Q: What does DFT-PBEsol give for Fe incorporated on the Ru sublattice (Fe_Ru) in Ti-Ta-Ru-Co compound TiTa3RuCo7 (space group R3m, No. 160) (1/4 substitution)?
A: The lattice constant a is 4.702 Å, the lattice constant c is 23.28 Å, the mean distance from the doped site to its 6 nearest neighbours is 2.359 Å and the change in volume per atom is -0.657 %.

Q: What does DFT-r2SCAN give for a neutral Mg-site vacancy (V_Mg) in Mg-Ru-Rh-Sn compound Mg3RuRh2Sn3 (space group P-62m, No. 189) (27-atom simulation cell)?
A: The mean outward shift of the defect site's first shell of neighbours is -0.019 Å and the largest shift of a host atom is 0.138 Å.